Calculations on the (10-1) surface of Sr6Bi2Te3 in C2/m with r²SCAN+rVV10 yield an ionization potential of 3.78 eV.

With DFT (r2SCAN), we obtain for the (110) surface of BeGaB3O7 in C2221 an ionization potential of 7.06 eV.

With DFT (r2SCAN), we obtain for the (001) surface of BaSr2Ti2O7 in I4/mmm an ionization potential of 3.95 eV.

With DFT (r2SCAN), we obtain for the (100) surface of lanthanum bismuth oxide (La3BiO3) in P42/mnm, no. 136 an ionization potential of 2.09 eV.

Calculations on the (100) surface of Rb2CdO2 in Pbcn with r²SCAN+rVV10 yield an ionization potential of 2.73 eV.

Calculations on the (111) surface of RbAlO2 in Fd-3m with DFT (r2SCAN) yield an ionization potential of 3.17 eV.

Calculations on the (100) surface of lead zinc oxide (PbZnO2) in Pnnm, no. 58 with DFT (r2SCAN) yield an ionization potential of 4.99 eV.

With DFT (r2SCAN), we obtain for the (100) HfAs2O7 surface in Pa-3, no. 205 an ionization potential of 8.49 eV.

With DFT (r2SCAN), we obtain for the (110) Y2O5C surface in Cmcm, no. 63 an ionization potential of 6.71 eV.

Calculations on the (001) surface of calcium titanium oxide (CaTi4O8) in P-1, no. 2 with r²SCAN+U+rVV10 yield an ionization potential of 1.88 eV.

With r²SCAN+rVV10, we obtain for the (100) surface of Cu3PaTe4 in P-43m an ionization potential of 4.75 eV.

With r²SCAN+rVV10, we obtain for the (102) Ga4Sb3As surface in I-42m, no. 121 an ionization potential of 4.81 eV.

With DFT (r2SCAN), we obtain for the (130) surface of yttrium rhodium oxide (YRhO3) in Cmcm, no. 63 an ionization potential of 3.40 eV.

With DFT (r2SCAN), we obtain for the (111) surface of indium aluminum oxide (In3AlO6) in Ia-3, no. 206 an ionization potential of 6.21 eV.

Calculations on the (11-20) surface of scandium aluminum nitride (ScAl9N10) in P3m1, no. 156 with DFT (r2SCAN) yield an ionization potential of 5.33 eV.

Calculations on the (110) surface of beryllium sulfide (Be27S26) in F-43m, no. 216 with DFT (r2SCAN) yield an ionization potential of 5.86 eV.

Calculations on the (01-12) BAs surface in R-3m, no. 166 with r²SCAN+rVV10 yield an ionization potential of 5.18 eV.

Calculations on the (010) Al6MgSiAs8 surface in Pmn21, no. 31 with DFT (r2SCAN) yield an ionization potential of 5.51 eV.

Calculations on the (100) surface of ZnAl2Te4 in I-4 with r²SCAN+rVV10 yield an ionization potential of 5.53 eV.

With r²SCAN+rVV10, we obtain for the (001) surface of Cs4Bi2O5 in P-1 an ionization potential of 2.89 eV.

Calculations on the (01-11) MgBe2P2O8 surface in P-3, no. 147 with DFT (r2SCAN) yield an ionization potential of 7.74 eV.

Calculations on the (101) surface of lithium neodymium chloride (LiNdCl4) in I41/a, no. 88 with r²SCAN+rVV10 (remark: 4f levels left out) yield an ionization potential of 7.85 eV.

Calculations on the (010) double perovskite WCa3O6 surface with DFT (r2SCAN) yield an ionization potential of 6.03 eV.

Calculations on the (100) Al2BeSiO6 surface in P-1, no. 2 with DFT (r2SCAN) yield an ionization potential of 7.15 eV.